Calculated properties

According to r2SCAN meta-GGA, Al on In's site in bixbyite In2O3 in Ia-3 (charge 0, on the In site with 6 O at 2.18 Å, atom: In with 6 O at 2.17 to 2.20 Å, 5.1 Å from the defect) has a ground-state Bader charge of In of 1.94 e and a Δq_Bader(In) relative to the pristine bulk of 0.00 e.
According to r2SCAN on r2SCAN+rVV10 geometries, a surface In atom (bonded to 5 O; 4.1 Å below the adsorbate-free surface's top heavy atom; one of 2 alike) beside the adsorbed product of the step O-H* + O-Mg(C5H5)* → (O)2Mg* + CpH (earlier: MgCp2 binds at O-H and loses Cp as CpH) on am-InGaZnO4 with a surface OH concentration of 6.9 per nm² (coverage 0.86 per nm²) (remark: one small patch, and a learned potential made the glass; the surface is metastable, as it has a lower form; the product may have lower forms) has a ground-state Bader charge of In of 1.93 e, a q_Bader(In) with the core hole (hole charge included) of 2.36 e and an initial-state In 3d5/2 CLS range over like atoms (max − min) of 0.15 eV.
According to r2SCAN on r2SCAN+rVV10 geometries, a surface In atom (bonded to 3 P, and to O of the adsorbate; 0.5 Å below the adsorbate-free surface's top heavy atom; one of 2 alike) beside the adsorbed product of the step MoO2Cl2 → MoO2Cl* + Cl* on clean (110)-oriented InP surface (coverage 0.68 per nm²) (remark: the product may have lower forms) has a ground-state Bader charge of In of 0.98 e and a q_Bader(In) with the core hole (hole charge included) of 1.15 e.